Simulation summary

compound, symmetry, system, method, remark, result
epitaxial Hf strained to the in-plane lattice of Ta(100), -, 2 atomic layers thick, r²SCAN+rVV10, -, "electron work function 3.96 eV; shortest interfacial bond length to substrate Ta 3.00 Å; Bader atomic charge averaged over the first layer 0.60 e; abs(μ_spin) per atom (Hirshfeld, top layer) 0.41 μ_B; top-layer εd relative to EF 1.79 eV"
HfZrO4, No. 7, "point defect Mn_Hf, spin state with total moment 3 μB for defect charge 0 and 4 μB for defect charge -1", HSE06, "from an extrapolated curve; such barriers missed their lab check, and real ones can be far lower", "height of the crossing point above the initial-state minimum in the configuration coordinate diagram, electron capture at q = 0 0.91 eV"
second intermediate in the aqueous cleavage of the Si-O bond of Si(OSiH3)2F-OSiH3 (a cluster model of SiO2) by water (helped by NH4⁺), -, "3 further explicit waters, etchant at 1 mol/L, associative path; at this point: adduct", ωB97M-V/SMD//B3LYP-D4, -, Si-O Wiberg bond order (bond to the leaving group) 0.52; q_IAO(central Si) 1.90 e; IAO-derived partial atomic charge on the O being displaced -0.98 e
bare Cu(111), -, "reaction Ru(EtCp)(NC4H4) → Ru(NC4H4)* + EtCp* (Ru(EtCp)(NC4H4) = (ethylcyclopentadienyl)(pyrrolyl)ruthenium), 0.88 nm² cell", rev-vdW-DF2//r²SCAN+rVV10, r2SCAN+rVV10 missed its lab check on barriers; crowded by its periodic images; the saddle may be that of another motion, transition-state energy relative to the separated reactants 1.19 eV
interstitial H near the interface of Si3N4 with GaN of either polarity, -, "0.0 Å into the amorphous Si3N4 from interface 2, the N face, (000-1), of GaN against Si3N4, bonded to 1 N at charge +1, bonded to 1 N at charge -1", r2SCAN, "one site in one model; one charge is only metastable; the H stays a proton, with its electrons on the stack's own atoms; the same calculation in HSE06 missed its lab check", (0/-1) charge transition level above the VBM of GaN 0.22 eV
CaRh2Ge2, No. 139, -, TASK, not checked against measurements, "ballistic conductance per unit area across the (001) plane 0.471 ×10¹⁵ S/m²; ballistic conductance per unit area across the (100) plane 0.378 ×10¹⁵ S/m²; ballistic conductance per unit area across the (110) plane 0.378 ×10¹⁵ S/m²; ballistic conductance per unit area across the (101) plane 0.401 ×10¹⁵ S/m²; ballistic conductance per unit area across the (111) plane 0.386 ×10¹⁵ S/m²; ballistic conductance per area, mean over all planes 0.413 ×10¹⁵ S/m²"
reaction Ru(chd)(CO)3* → Ru(cyclo[CH2CHCHCHCHCH])(CO)3* + H* on Ru(0001) precovered with 10.1 H per nm², -, "1.59 nm² cell, chd: 1,3-cyclohexadiene", rev-vdW-DF2, this method missed its lab check on clean surfaces' barriers; the search may have missed a lower arrangement of the layer, "Ea from the adsorbed reactant 0.88 eV; Ea,app (from the gas-phase reactant) -2.25 eV; coverage-induced shift of the transition-state energy from its clean-surface value, both relative to the gas phase 0.94 eV"
clean TiSi2(001) with the C54 structure, -, "reaction HfCl4 → HfCl3* + Cl* at a full inhibitor layer of aniline (bound by aniline → C6H6N* + H*; 4.5 per nm²), surface cell area 1.57 nm², p = 10 Pa", transition-state theory on rev-vdW-DF2//r²SCAN+rVV10, "not checked against measurements; from a constrained structure, not a true saddle; the inhibitors move aside, over an unknown barrier; the slab has a lower form; the top may be a constrained point on the way into the layer; with estimated vibrations", "common logarithm of the forward reaction rate coefficient (per second, from the adsorbed state) at 250 °C -12.1"